Calculated properties

* rhombohedral diiridium trioxide [R-3c, No. 167]: derived from VASP (r2SCAN) and from the RPA on formation and cohesion (on r2SCAN's orbitals) disagreement between the RPA's formation energy and the functional's 0.07 eV per atom
* monoclinic RbCoCrF6 [C2/m, No. 12]: derived from the RPA on the spins' coupling (on r2SCAN+U's orbitals) lead of the best antiparallel order over parallel spins by the RPA 6 meV per magnetic atom